{"compound": "TaNbSeSTe2", "space_group": "P3m1, #156", "system": "(2,2) superlattice", "method": "DFT-LDA", "theoretical band gap Eg [eV]": 0.0}
{"compound": "NaLiNb2O6", "space_group": "R3, #146", "system": "(2,2) superlattice", "method": "GGA-PBE", "theoretical band gap Eg [eV]": 3.2}
{"compound": "hexagonal tantalum diboride", "method": "LAK", "theoretical band gap Eg [eV]": 0.0, "measured": "band gap 0 eV (metallic, no gap)"}
{"compound": "TiSe2 (titanium(IV) selenide)", "system": "two-dimensional crystal, double layer, interlayer rotation 180°, Se at the Ti top site", "method": "WC", "theoretical band gap Eg [eV]": 0.2}